Calculated properties

When tetragonal TaCuZn₂ in P4mm, no. 99 is calculated with HISS+SOC, the computed Eg is 0.0 eV.
We ran rVV10 on Te_Cu in orthorhombic copper metasilicate (CuSiO₃) in Pmma, no. 51 (substitution level 1/8) (remark: not the ground state) and found that its net spin magnetic moment per cell is 5 Bohr magnetons and its largest local magnetic moment (spin contribution) is 0.580 Bohr magnetons.
We ran DFT (PBEsol) on the (110) facet of L21 ErAg₂In (thickness t = 4.9 Å) and found that its surface energy γ is 0.9 J m⁻².
When Sr2Cu2In2Se3S3 in Cm is calculated with DFT (r2SCAN), the mean shortest distance from S to any other atom is 2.324 Å and the mean shortest distance from Se to any other atom is 2.494 Å.
When the (010) facet of monoclinic Pd₅Sn in C2/m, no. 12 (thickness t = 8.0 Å) is calculated with DFT (PBEsol), the electronic DOS in a window of about ±0.2 eV centered on the Fermi energy is 0.836 states/eV per atom.
We ran DFT (PBEsol) on tetragonal MgPbP₂ in I-42d, no. 122 and found that its bulk modulus K is 53 GPa.
When rhombohedral Y₂Pd₆B in R-3m, no. 166 is calculated with DFT (r2SCAN), the electronic DOS in a window of about ±0.2 eV centered on the Fermi energy is 0.392 states/eV per atom.
When neutral Va_Sn (site 2 of 3) in orthorhombic ordered Sn₀.₃Si₀.₇ in Imm2, no. 44 (30-site supercell, μ_Sn at the Sn-rich limit) is calculated with rev-vdW-DF2 (remark: doubtful: it includes the strain energy of another functional's geometry), the defect formation energy is 0.3 eV.
We ran DFT (r2SCAN) on Y6As5Bi in C2/m and found that its unit-cell parameter a is 7.243 Å, its b-axis length is 12.53 Å, its c-axis lattice parameter is 7.233 Å, its D_calc is 5.993 g cm⁻³, its nearest-neighbor distance averaged over all atoms is 2.896 Å and its conventional-cell β is 109.5 degrees.
We ran DFT (r2SCAN) on Hf_Zr in tetragonal Zr₂IrNi₃Si₄ in P-4m2, no. 115 (substitution level 1/8) and found that its electronic DOS in a window of about ±0.4 eV centered on the Fermi energy is 0.382 states/eV per atom.
We ran hybrid DFT (HSE06) on tetragonal CaPdRuGe₂ in I-4m2, no. 119 and found that its electronic DOS in a window of about ±0.4 eV centered on the Fermi energy is 0.270 states/eV per atom.
We ran AM05 on Ag_Ru in orthorhombic Ta₂RuCo₅ in Cmmm, no. 65 (substitution level 1/4) and found that its electronic DOS in a window of about ±0.4 eV centered on the Fermi energy is 1.128 states/eV per atom.